## orthorhombic Cu2 Ge1 S1 Se2 [#36], (100)-oriented surface, film thickness 11.5 Å
PBEsol results
IP: 4.8 eV

## ZnGaAsS [R3m], (11-20) surface, 9.8 Å film
r2SCAN results
E_surf: 0.6 J m-2